1. AgCl (100) surface, reaction Ag* + PMe3(g) → Ag(PMe3)* at a top Ag atom (originally bonded to 4 Cl), 1.81 nm² supercell: r²SCAN+rVV10 (remark: not checked against measurements; the whole slab distorted, so it may not be the real surface) reaction energy of the ligand's uptake -1.47 eV
2. Cr at the coincidence interface of Cu(111) with N-terminated WC-type TaN(0001), substituting on the most open Cu site, one solute atom per 0.66 nm², matched at 4:3 surface cells, rotated by 30°, TaN strained by -0.6% and -0.6%: r2SCAN meta-GGA (remark: not checked against measurements; an idealized interface, with no sites tried inside the TaN; the two sides sheared, so it depends on the coverage) segregation energy from a substitutional site in bulk Cu (negative if bound) -0.01 eV
3. CH3 on Cp-precovered Rh(111) (1.9 Cp/nm²), supercell area of 1.57 nm²: rev-vdW-DF2 net Bader charge on the adsorbate -0.19 e, work function change on adsorption 0.00 eV, highest harmonic wavenumber of the adsorbate 2992 cm-1
4. amorphous ternary oxide containing indium and gallium in a mole ratio of 1 to 2, In atom (neighbours O at 2.12, 2.13, 2.17, 2.19 and 2.22 Å; H at 2.05 Å; nearest metal In at 2.97 Å; 2.05 Å from the defect) at an O vacancy holding one H (charge 0; as H on metal; the missing O was bonded to 2 In and 2 Ga; nearest metals Ga at 1.8 Å, In at 2.0 Å, In at 2.3 Å, Ga at 2.5 Å and Ga at 3.7 Å): HSE06 on r²SCAN geometries (remark: not checked against measurements; a learned potential made the glass; it may ionize in a larger cell; this method's Ga and In couplings were 30 to 70% too small in two measured radicals; the isotropic part lacks core polarization; this form is never the stable one in HSE06) isotropic ¹¹⁵In hyperfine coupling 137 MHz, principal ¹¹⁵In hyperfine value (smallest in size) 130 MHz, principal ¹¹⁵In hyperfine value (middle in size) 131 MHz, principal ¹¹⁵In hyperfine value (largest in size) 151 MHz
5. one Rh atom filling a single Al vacancy 4.9 Å beneath the Al/Sc-terminated (111) facet of Al3Sc: rev-vdW-DF2 (remark: this method missed its lab check on pure metals) substitution energy (Rh taken from solid Rh, Al returned to solid Al) -0.87 eV
6. rutile tin dioxide [P4_2/mnm, no. 136], Pd(Sn), total magnetic moment 0 μB for q = 0 and 1 μB for q = -1: HISS (remark: such values missed their lab check) emission width at 0 K (hole capture at charge -1) 0.60 eV
7. organosilicate glass (SiCOH) with 25% of its bridges as Si-CH2-Si (Si32C16O48H32 model), reaction Si-O + CH3OH → Si-OCH3 + H-O of one molecule with one Si-O bond, one site selected for low final-state energy, d(Si–O) = 1.64 Å, ∠Si–O–Si = 135°, attacked Si with 3 O and 1 C neighbors, leaving O with 2 Si: r²SCAN+rVV10 (remark: the glass is a bond-switching model) zero-point correction to the energy of the molecule beside the bond before it reacts (relative to the free gas and the empty glass) 0.07 eV, zero-point correction to the transition-state energy (relative to the free gas and the empty glass) -0.05 eV, zero-point correction to the reaction energy (from the free gas and the empty glass) 0.05 eV
8. beta-silicon nitride [P6_3/m, no. 176], nearest-neighbor Ti(Si)–H(i) pair, μ_tot(q = 0) = 1 μB, μ_tot(q = -1) = 0 μB, q = -1 in a metastable atomic configuration: HSE06 hybrid DFT (remark: a lower electronic state was found; such energies were too low in their lab check) vertical photoionization energy (electron release from charge -1) 1.97 eV, vertical emission energy if radiative (hole capture at charge -1) 3.79 eV
9. GaAlSb2 [P-4m2, no. 115], Ag(i), atomically ordered alloy, growth limit most favourable to defect formation, silver chemical potential of 0 eV measured from the element: r²SCAN+rVV10 with HSE06 band edges (remark: a lower state may be missing; the guest may have taken a host atom's site; not checked against measurements) formation energy with Fermi level at valence band top (charge -1) 2.61 eV
10. Pt2Si [I4/mmm], free-standing 0.46 nm diameter [110] nanowire, 6 atoms per repeat, as Pt4Si2: r2SCAN meta-GGA (remark: this method missed its lab check on elements' work functions; partly reconstructed from the ideal cut) work function 4.70 eV
11. Si-H bond breaking of Si(GeH3)3-H, modeling SiGe, by water with the help of H3PO4 in aqueous medium, direct reaction in 1 M etchant without forming an adduct, 3 extra explicit solvent waters: LC-ωPBE-D3(BJ)/SMD//B3LYP-D4 (remark: this method missed its lab check; the change with temperature is unreliable) log10 of the Eyring rate per bond in s⁻¹ (80 °C, 1 mol/L of etchant) -9.9, log10 of the Eyring rate per bond in s⁻¹ (160 °C, 1 mol/L of etchant) -7.7
12. H_i near the SiO2/4H-SiC interface, polar (0001) and (000-1) faces, 3.1 Å into the amorphous SiO2 from interface 2, the C face, (000-1), of 4H-SiC against SiO2, bonded to 1 O at charge +1, bonded to 1 O at charge -1, Fermi level at the VBM of 4H-SiC, against H2 molecules: HISS (remark: one site in one model; its rebonding leaves an atom further out short of a bond; the H stays a proton, with its electrons on the stack's own atoms; not checked against measurements) formation energy (charge 0) -1.43 eV, formation energy (charge -1) 0.93 eV